When a neutral missing P atom in orthorhombic ordered Na2AgP0.5Sb0.5 (space group Amm2) (simulation box of 32 atoms) is calculated with r2SCAN meta-GGA, the mean outward shift of the defect site's first shell of neighbours is -0.044 Å and the largest shift of a host atom is 0.239 Å.